Calculated properties

## Y2HfO5 in Cmcm, ion: H, by: interstitial, directions: 1
r²SCAN (on a learned potential's structures, which DFT didn't relax again where its forces were small, with any size correction from that potential's own relaxations) results
migration energy E$_{m}$ of H_i along the easiest route: 0.47 eV

## MgMnO$_{2}$ in R$\bar{3}$m, #166, ion: H, by: interstitial, directions: 1
r²SCAN+U (on a learned potential's structures, which DFT didn't relax again where its forces were small, with any size correction from that potential's own relaxations) results
migration energy E$_{m}$ of H_i along the easiest route: 0.26 eV

## BeHfSi in P6$_{3}$/mmc, #194, ion: H, by: interstitial, directions: 1
r²SCAN (on a learned potential's structures, which DFT didn't relax again where its forces were small, with any size correction from that potential's own relaxations) results
migration energy E$_{m}$ of H_i along the easiest route: 0.5 eV

## InGa2AlO6 in P21/m, ion: H, by: interstitial, directions: 1
r²SCAN (on a learned potential's structures, which DFT didn't relax again where its forces were small, with any size correction from that potential's own relaxations) results
migration energy E$_{m}$ of H_i along the easiest route: 0.13 eV

## MoO$_{5}$Ta in C2/m, #12, ion: H, by: interstitial, directions: 1
r²SCAN+U (on a learned potential's structures, which DFT didn't relax again where its forces were small, with any size correction from that potential's own relaxations) results
migration energy E$_{m}$ of H_i along the easiest route: 0.24 eV

## MnO$_{4}$P in C2/c, #15, ion: H, by: interstitial, directions: 1
r²SCAN+U (on a learned potential's structures, which DFT didn't relax again where its forces were small, with any size correction from that potential's own relaxations) results
migration energy E$_{m}$ of H_i along the easiest route: 0.26 eV

## CrVO4-type O$_{4}$SiTi, ion: H, by: interstitial, directions: 1
r²SCAN (on a learned potential's structures, which DFT didn't relax again where its forces were small, with any size correction from that potential's own relaxations) results
migration energy E$_{m}$ of H_i along the easiest route: 0.1 eV

## alpha-MoO3 in Pnma, ion: H, by: interstitial, directions: 1
r²SCAN+U (on a learned potential's structures, which DFT didn't relax again where its forces were small, with any size correction from that potential's own relaxations) results
remark: here with no correction for the supercell's size
migration energy E$_{m}$ of H_i along the easiest route: 0.09 eV